GGA-PBEsol gives Na3Li3CdBr8 in C2/m (-0.75% biaxial strain in the (100) plane) an E(ε) − E(0) of 0.357 meV/atom and an avg. in-plane stress (+ = tension) of -0.315 GPa.
optB88-vdW predicts that ordered PbS<sub>0.5</sub>Se<sub>0.25</sub>Te<sub>0.25</sub> in #10 ((001) in-plane biaxial strain of -1.5%, no out-of-plane cell relaxation) has an E(ε) − E(0) of 4.761 meV/atom and an avg. in-plane stress (+ = tension) of -1.775 GPa.
rev-vdW-DF2 gives Ge4SSe3 in P21 (-1.2% uniaxial strain along [010]) an E(ε) − E(0) of 0.261 meV/atom and a uniaxial stress (tension positive) of -0.256 GPa.
PET-MAD-S 1.6 (machine-learned potential) gives TaNbO<sub>5</sub> in #6 (-2% isotropic strain within the (001) plane) an E(ε) − E(0) of 12.75 meV/atom and an avg. in-plane stress (+ = tension) of -6.958 GPa.
PET-MAD-S 1.6 (machine-learned potential) gives TiTaAl<sub>6</sub> in #65 (-1.5% isotropic strain within the (001) plane) an E(ε) − E(0) of 6.414 meV/atom and an avg. in-plane stress (+ = tension) of -4.607 GPa.
MACE-MPA-0+D3(BJ) (machine-learned potential) predicts that ZrGeO<sub>4</sub> in #119 (+3% isotropic strain within the (110) plane) has an E(ε) − E(0) of 14.82 meV/atom and an avg. in-plane stress (+ = tension) of 6.021 GPa.
GGA-PBEsol predicts that Ba<sub>2</sub>H<sub>3</sub>NO<sub>6</sub> in #189 (+1.2% isotropic strain within the (0001) plane) has an E(ε) − E(0) of 0.820 meV/atom and an avg. in-plane stress (+ = tension) of 1.174 GPa.
WC gives NaAg<sub>4</sub>Br<sub>5</sub> in #12 (+0.8% isotropic strain within the (001) plane) an E(ε) − E(0) of 0.280 meV/atom and an avg. in-plane stress (+ = tension) of 0.259 GPa.
MACE-MPA-0 (machine-learned potential) predicts that RhCo<sub>3</sub>Pt in #160 (-0.8% isotropic strain within the (0001) plane) has an E(ε) − E(0) of 2.494 meV/atom and an avg. in-plane stress (+ = tension) of -3.942 GPa.
GFN1-xTB (tight binding) predicts that ScGa<sub>3</sub>O<sub>6</sub> in #8 (+2.4% isotropic strain within the (001) plane) has an E(ε) − E(0) of 8.703 meV/atom and an avg. in-plane stress (+ = tension) of 5.470 GPa.
PET-OMAD-S (machine-learned potential) predicts that Ag3Cu3Sn2 in Pm (-1.5% uniaxial strain along [010]) has an E(ε) − E(0) of 0.981 meV/atom and a uniaxial stress (tension positive) of -1.352 GPa.
MACE-MPA-0+D3(BJ) (machine-learned potential) gives a 2D form of ordered Hg<sub>0.5</sub>Zn<sub>0.5</sub>Cl<sub>2</sub> (uniaxial strain of +1.5% in the sheet plane, transverse to the shortest primitive vector) an E(ε) − E(0) of 0.461 meV/atom and a uniaxial stress as force per unit width (positive for tension) of 0.235 N/m.
PET-OMAD-S (machine-learned potential) predicts that rock-salt ZrN in #225 (+0.75% [001] uniaxial strain) has an E(ε) − E(0) of 0.997 meV/atom and a uniaxial stress (tension positive) of 3.549 GPa.
RPBE gives ScAlN2 in P4/mmm (+2% uniaxial strain along [100], other dimensions held) an E(ε) − E(0) of 5.262 meV/atom and a uniaxial stress (tension positive) of 8.293 GPa.
PBEsol+D3 gives In<sub>2</sub>Al<sub>4</sub>AsPSb<sub>4</sub> in #156 (strained +3.38% in shear between [1-100] and [11-20]) (remark: doubtful: it includes the strain energy of another functional's geometry) an E(ε) − E(0) of 2.482 meV/atom.
MACE-MPA-0+D3(BJ) (machine-learned potential) predicts that CsAu3Se2 in P-3m1 (-0.75% biaxial strain in the (10-10) plane) has an E(ε) − E(0) of 0.270 meV/atom and an avg. in-plane stress (+ = tension) of -0.188 GPa.